DFT results

solid Ti2(C11H17)2F6 (C11H17 has SMILES CCc1c(C)c(C)[c-](C)c1C), molecular crystal, space group P21/c, Z = 8 in the primitive cell; rev-vdW-DF2; shortest non-bonded Ti...C distance between molecules 4.32 Å